## YScO3 in P21/m, (010) surface, 3.7 Å film
PET-OMat-S (machine-learned potential) results
surface energy σ: 0.9 J m-2

## Al4CuRh in I422, No. 97, (100)-oriented surface, 6.0 Å film
GGA-PBEsol results
surface energy σ: 1.8 J m-2

## monoclinic Ga2O3, (100)-oriented surface, 12.1 Å film
r2SCAN+D3(BJ) results
remark: doubtful: it includes the strain energy of another functional's geometry
surface energy σ: 0.9 J m-2

## L10 NiZn in P4/mmm, (110) surface, 5.8 Å film
DFT-LDA results
surface energy σ: 2.1 J m-2

## CSi3 in P3m1, No. 156, (11-20)-oriented surface, 6.8 Å film
Tersoff (force field) results
surface energy σ: 0.9 J m-2

## SrBaF4 in P4/nmm, No. 129, (100)-oriented surface, 8.4 Å film
GGA-PBEsol results
surface energy σ: 0.5 J m-2

## Pt2Mo in Immm, No. 71, (001)-oriented surface, 12.4 Å film
GGA-PBEsol results
surface energy σ: 2.7 J m-2

## TiSe in P63/mmc, No. 194, (10-10)-oriented surface, 11.6 Å film
GGA-PBEsol results
surface energy σ: 1.1 J m-2

## Au2O3 in Fdd2, No. 43, (010)-oriented surface, 6.4 Å film
MACE-MPA-0 (machine-learned potential) results
surface energy σ: 1.0 J m-2

## GeSb2Te4 in R-3m, No. 166, (10-11)-oriented surface, 3.7 Å film
WC results
remark: doubtful: it includes the strain energy of another functional's geometry
surface energy σ: 0.5 J m-2

## AuCsO in Cmcm, No. 63, (100)-oriented surface, 5.8 Å film
GGA-PBEsol results
surface energy σ: 0.2 J m-2

## HgPt3 in Pm-3m, No. 221, (111)-oriented surface, 9.2 Å film
GGA-PBEsol results
surface energy σ: 1.3 J m-2